Computed values

| crystal | space group | case | functional | remark | result | experimental value |
|---|---|---|---|---|---|---|
| tetragonal TaRhPt2 | P4/mmm | - | DFT-r2SCAN | - | volume 15 Å³/atom | - |
| hexagonal Zn3Ag | P-6m2 | constrained to the Au3Ag lattice | DFT-PBEsol | doubtful | density of states within about 0.2 eV of the Fermi level 0.330 states/eV per atom; mean Fermi velocity 9.540 10⁵ m/s | - |
| orthorhombic ordered In0.8Al0.2Sb | Imm2 | - | DFT-r2SCAN | - | electron effective mass 0.03 m_e | - |
| rhombohedral CsOsF6 | R-3 | uniaxial [1-100] strain of +3% | GAM | doubtful | magnetic moment 0.4 μB/atom | - |
| Pb2SnSTe2 | P3m1 | - | DFT-r2SCAN | - | calculated band gap 0.7 eV | - |
| monoclinic Sr2CN2BrI | Cm | - | DFT-PBEsol | - | lowest optical phonon at the zone centre (negative if imaginary) 59.10 cm⁻¹; mean electronic relative permittivity 3.580; long-wavelength refractive index (mean over directions) 1.892 | - |
| orthorhombic C4N6 | Cmce | external pressure of 6 GPa | rVV10 | - | lowest optical phonon at the zone centre (negative if imaginary) 89.56 cm⁻¹ | - |
| cubic CsK2P | Fm-3m | - | BEEF-vdW | doubtful | hole mass (harmonic mean over directions) 0.516 m_e | - |
| BAlIn2N3P | Amm2 | - | DFT-r2SCAN | - | electron effective mass 0.16 m_e | - |
| tetragonal Zr2As | I4/mmm | external pressure of 8 GPa | SOGGA11 | - | calculated band gap 0.0 eV | - |
| orthorhombic LaNi4Al | Cmmm | - | HSE12s+SOC | - | calculated band gap 0.0 eV | - |
| tetragonal ordered Cd0.6Zn0.4Te | I-4m2 | - | PET-MAD-S 1.6 (machine-learned potential) | - | elastic constant C44 22.80 GPa; Poisson's ratio (Hill average) 0.319; longitudinal speed of sound in a polycrystal 3.360 km/s; transverse speed of sound in a polycrystal 1.733 km/s; elastic Debye temperature 181.2 K | - |
| tetragonal AgCu2VSe4 | P-42m | - | HISS+SOC | - | calculated band gap 2.0 eV | - |
| zinc-blende CdS | - | uniaxial [111] strain of +1.5% | DD-r²SCANH | - | calculated band gap 2.4 eV | unstrained CdS (sphalerite, F-43m): band gap = 2.42 eV (298 K) |
| cubic NaCaBi | F-43m | - | MS2 | - | volume 35 Å³/atom | - |
| tetragonal Sr2Fe2OSe2F2 | I4/mmm | - | rVV10 | - | calculated band gap 0.0 eV | - |
| Mg2Cd4ZnTe7 | R3m | - | PET-MAD-S 1.6+D3(BJ) (machine-learned potential) | - | lowest optical phonon at the zone centre (negative if imaginary) 16.46 cm⁻¹; mean lattice thermal conductivity at 300 K 4.080 W/(m K); lattice thermal conductivity across the c axis at 300 K 4.296 W/(m K); lattice thermal conductivity along the c axis at 300 K 3.648 W/(m K); mean lattice thermal conductivity at 300 K with a single isotope of each element 4.164 W/(m K) | - |
| monoclinic Li2CdSnSe2Te2 | C2 | - | DFT-PBEsol | - | lowest optical phonon at the zone centre (negative if imaginary) 42.50 cm⁻¹ | - |
| GaAl5As6 | C222 | - | DFT-r2SCAN | - | shear modulus (Hill average) 45.49 GPa; Young's modulus (Hill average) 113.7 GPa; Poisson's ratio (Hill average) 0.250; Vickers hardness (empirical estimate) 6.868 GPa; longitudinal speed of sound in a polycrystal 5.868 km/s | - |
| GeIn4STe6 | P-3m1 | - | rVV10 | - | volume 31 Å³/atom | - |
| orthorhombic ordered W1.5Mo0.5Co | Fmm2 | - | MS1 | - | density of states within about 0.2 eV of the Fermi level 0.852 states/eV per atom | - |
| monoclinic ordered Mg0.25Cd0.75S0.25Te0.75 | Pm | - | DFT-PBEsol | - | hole mass (harmonic mean over directions) 0.216 m_e; shear modulus (Hill average) 14.04 GPa; Young's modulus (Hill average) 37.96 GPa; highest zone-centre vibration of the computed cell 308.7 cm⁻¹; Poisson's ratio (Hill average) 0.352; longitudinal speed of sound in a polycrystal 3.455 km/s | - |
| trigonal LiSnGaF6 | P312 | - | DFT-HSE06 | doubtful: it includes the strain energy of another functional's geometry | formation energy -2.7 eV/atom | - |
| orthorhombic ordered K0.5Li0.5TaO3 | Pmm2 | - | DFT-PBEsol | - | lowest optical phonon at the zone centre (negative if imaginary) 75.81 cm⁻¹; mean electronic relative permittivity 4.992; mean lattice thermal conductivity at 300 K 9.362 W/(m K); mean lattice thermal conductivity at 300 K with a single isotope of each element 9.397 W/(m K); long-wavelength refractive index (mean over directions) 2.234 | - |
| Zr2TaC2 | C2/c | on the lattice of Ti2TaC2 | DFT-r2SCAN | - | resistivity at 300 K 22 μΩ cm | - |
| triclinic Li6Br2ICl3 | P1 | - | DFT-PBEsol | - | calculated band gap 4.6 eV | - |
| tetragonal Pb2CuAuO4 | P4/mmm | constrained to the Ba2CuAuO4 lattice | DFT-PBEsol | - | calculated band gap 0.0 eV | - |
| orthorhombic MnBi2 | Pnnm | - | PET-OMat-S (machine-learned potential) | not the ground state | lowest optical phonon at the zone centre (negative if imaginary) 46.09 cm⁻¹ | - |
| monoclinic LaAs2P | Pm | - | PET-OMat-S (machine-learned potential) | - | bulk modulus 60 GPa | - |
| trigonal ordered KSnP0.5Sb0.5 | P3m1 | - | optB86b-vdW | doubtful: the gap is so narrow that the bands may be inverted | electron effective mass 0.30 m_e | - |
| monoclinic HfZrTiS6 | Cm | ε = +2.4% along [010], all other strain components zero | rVV10 | without LO-TO splitting | highest zone-center phonon 329 cm-1 | - |
| LaPtSb | P3m1 | - | DFT-HSE06 | - | formation energy -1.4 eV/atom | - |